Simulation summary

a-InGaO (In:Ga = 1:5), H atom (neighbours Ga at 1.62 Å (which has 3 O), Ga at 1.80 Å (4 O); nearest O at 2.56 and 2.76 Å) at an O vacancy holding one H (charge -1; as H on metal; the missing O was bonded to 3 Ga; nearest metals Ga at 1.8 Å, Ga at 1.8 Å, Ga at 2.6 Å, Ga at 3.4 Å and Ga at 3.5 Å); HSE06 on r2SCAN geometries (remark: such values missed their lab check, which had only other elements; a learned potential made the glass; metals trap two of the electrons, and in HSE06 such forms are almost never as stable as charge +1; includes a lasting rearrangement of the glass); ²H NMR quadrupolar coupling parameter C_Q: 0.104 MHz; quadrupolar asymmetry parameter η_Q: 0.03
a-InGaO (In:Ga = 3:1), H atom (neighbours In at 1.85 Å (which has 5 O), In at 1.95 Å (5 O); nearest O at 2.49 and 2.63 Å; H at 2.08 Å) at an O vacancy holding two H (charge 0; as two H on metals; the missing O was bonded to 3 In and 1 Ga; nearest metals Ga at 2.1 Å, In at 2.2 Å, In at 2.2 Å, In at 2.3 Å and In at 3.6 Å); LAK on r2SCAN geometries (remark: such values missed their lab check, which had only other elements; a learned potential made the glass); ²H NMR quadrupolar coupling parameter C_Q: 0.073 MHz; quadrupolar asymmetry parameter η_Q: 0.04